| Crystal | Space group | Case | Theory | Remark | Result |
|---|---|---|---|---|---|
| ZnSe | F-43m, No. 216 | Sb_Se at the (111) CTB, twinned by rotation, not reflection, net charge -1 | r²SCAN | not checked against measurements | dopant segregation energy at the site closest to the fault plane, taken from the side of the polar fault with the lower dopant energy, negative values meaning segregation is favored 0.008 eV; minimum segregation energy over sites near the planar fault, for the side of the polar fault on which the defect has the lower energy, negative if bound to the fault 0.005 eV |
| amorphous InGaZnO4 (cooled at 270 K/ps) | - | O atom (bonded to 1 In, 1 Ga and 1 Zn; 3.06 Å from the defect) at an O vacancy (charge +2; the missing O was bonded to 1 In and 2 Zn; nearest metals Zn at 2.6 Å, Zn at 2.7 Å, In at 3.1 Å, Zn at 3.5 Å and Ga at 3.6 Å) | HSE06 on r²SCAN geometries | such values missed their lab check; a learned potential made the glass; includes a lasting rearrangement of the glass | C_Q(¹⁷O) 6.21 MHz |
| the gas-phase dissociation SnH2(NMe3)⁻ (in loosely held pieces) → SnH(NMe3) + H⁻ | - | - | ωB97M-V//ωB97X-D3(BJ) | not checked against measurements | dissociation energy (T = 0 K) 2.32 eV |
| Co(0001) (clean surface) | - | reaction aniline → NHPh* + H* (by N-H scission), supercell area of 0.84 nm² | RPBE//r²SCAN+rVV10 | r2SCAN+rVV10 missed its lab check on barriers | reaction barrier from the adsorbed state 0.83 eV; apparent barrier (transition state vs. separated reactants) 1.07 eV |
| α-cristobalite SiO2(101) with 4.9 single silanols per nm² | - | band of the rock of CH3 bonded to C (mixed with the wag of CH2 bonded to C and Si; C-C stretch of CH2 bonded to C and Si; the higher in wavenumber of 2 such; one mode per cell) at the reacting site after the step O-H* + Si(nPr)Cl3 → O-Si(nPr)Cl2* + HCl, 1.6 nm² cell | GGA-PBEsol | not checked against measurements; the product may have lower forms | infrared intensity per cell for polarization perpendicular to the surface 0.0 km/mol |
| unsupported 5-cation-layer Hf0.5Zr0.5O2 (111) slab cleaved from the monoclinic P21/c phase | - | alternate-plane Hf/Zr ordering, N-for-O substitution at 1 × (2 for 3) per 49 Å² of each face | one-shot HSE06 on r²SCAN+rVV10 orbitals and geometries | not checked against measurements | surface energy σ (mean of both faces, relative to the crystal and free NH3 and H2O at 0 K) 2.9 J/m2; energy measured from bulk monoclinic (P21/c) and reservoirs of free NH3 and H2O at 0 K 877.5 meV per cation; net energy cost per swap of 3 O in the bare film for 2 N, supplied by NH3 with loss of H2O (negative if downhill) 4.819 eV; change in ionization potential relative to the bare film (from the bulk VBM, averaged over both surfaces) -0.73 eV |
| SiF2/m-HfO2(-111) adsorption system, fluorinated surface with 18.3 fluorine atoms/nm² | - | coverage 0.76 × 10¹⁴ cm⁻², molecular state | HSE06-D3//r²SCAN+rVV10 | not checked against measurements; the surface is metastable, as it has a lower form; a bond of the surface opens | adsorption energy, defined as E(adsorbate/surface) − E(surface) − E(free adsorbate) -0.98 eV |
| monoclinic β-Ga2O3 (C2/m) with 4.17% of the Ga atoms replaced by Tl (1.6×10²¹ cm⁻³) | - | uncharged dopants in a regular array, each next to 6 oxygen atoms, r2SCAN lattice as before doping, mirror-only site symmetry, SOC ignored | r²SCAN | not checked against measurements | valence band edge shift due to doping (lowest split component) -0.166 eV; spectral weight of the lowest sublevel of the split valence band edge 13 %; dopant-induced energy shift of the second-lowest-lying state split from the valence-band edge 0.021 eV; spectral weight (SW) of the second lowest of the levels split from the top of the valence band 75 % |
| OSG network (SiCOH) of composition Si32C16O48H32 whose bridging units are 25% CH2 | - | one Kr atom, at the minimum-energy site of one simulation cell, centre 3.05 Å from the closest atom of the guest-free glass, closest contact Kr···H = 3.11 Å | r²SCAN on r²SCAN+rVV10 geometries | not checked against measurements; the glass is a bond-switching model | E_sol (vs. free gas, < 0 if bound) -0.10 eV |
| atomic Cl adsorbed on bare tetragonal SrTiO3(001), SrO-ended | - | adsorbate surface density 0.83 × 10¹⁸ m⁻² | HSE06-D3//r²SCAN+rVV10 | not checked against measurements; the real surface's reconstruction is left out | adsorption energy, defined as E(adsorbate/surface) − E(surface) − E(free adsorbate) -2.32 eV; E(adsorbate/surface) − E(surface) − ½E(Cl2) -1.00 eV |
| a-In–Ga–Zn–O with cation ratio In:Ga:Zn = 1:2:1 | - | Zn atom (bonded to 4 O at 1.93 to 2.00 Å), melt-quench model no. 4, without defects | r²SCAN | such values missed their lab check; a learned potential made the glass | C_Q (e²qQ/h) of ⁶⁷Zn 27.9 MHz; EFG tensor asymmetry 0.52 |
| bare Cu(111) slab | - | surface Cu atom (bonded to 9 Cu, and to S of the adsorbate; 0.1 Å above the adsorbate-free surface's top heavy atom) beside intact adsorbed MeSH, adsorbed at a surface density of 1.14 × 10¹⁴ per cm² | RPBE ΔSCF on r²SCAN+rVV10 geometries | its lab check passed, but had no case like this | BE(Cu 2p3/2) relative to the Fermi edge with single-line experimental calibration 932.81 eV; ΔBE(Cu 2p3/2) vs. the substrate peak 0.00 eV |